DFT results

optB88-vdW predicts that WMo2N3 in P-3m1 (+1% biaxial strain in the (0001) plane) has a density of states within about 0.4 eV of the Fermi level of 0.461 states/eV per atom.

When K0.5Bi0.5TiO3 (alloy, P4mm) is measured, the optical gap is 3.01 eV (ceramic, direct-gap Tauc plot, UV-visible Tauc plot). GW (G0W0 from PBE) predicts that Ti₂BiKO₆ in P4/mmm has a calculated band gap of 3.1 eV.

PBE+D3(BJ) gives ordered GaTe₀.₇₅S₀.₂₅ in P3m1 (-2% (0001) biaxial strain) a lowest optical phonon at the zone centre (negative if imaginary) of 17.67 cm⁻¹.

r2SCAN gives Sc₂SnSe₄ in I-4m2 a volume of 25 Å³ per atom.

r2SCAN predicts that palladium silicide in Fm-3m has a bulk modulus of 176 GPa.

HSE06 gives a sheet of Sb4S3Se3 (+1% biaxial strain in its plane) (remark: doubtful) an electron affinity of 4.5 eV.

PBE predicts that a two-dimensional crystal of SnHfS₄ (at the lattice parameters of TiSnS₄) has an electron affinity of 6.2 eV.

r2SCAN predicts that HfZr₂O₆ in P-3m1 has an electron effective mass of 0.96 electron masses.

GFN1-xTB (tight binding) predicts that In2Al3P4As in R3m has a lowest optical phonon at the zone centre (negative if imaginary) of 27.44 cm⁻¹.

SevenNet-l3i5 (machine-learned potential) predicts that GaNiMn₂N in P4/mmm (under +1.8% shear between [001] and [100]) has an energy relative to the unstrained cell of 0.367 meV/atom and a shear stress of 0.589 GPa.

PBE gives Al₂Co in I4/mmm a density of states within about 0.2 eV of the Fermi level of 0.493 states/eV per atom, a mean Fermi velocity of 3.210 10⁵ m/s, a shear modulus (Hill average) of 64.97 GPa, a Young's modulus (Hill average) of 169.2 GPa, an elastic constant C11 of 171.9 GPa and an elastic constant C12 of 146.3 GPa.

PBE gives TaTi₂KO₆ in P4mm (remark: not the ground state) a formation energy of -2.6 eV per atom.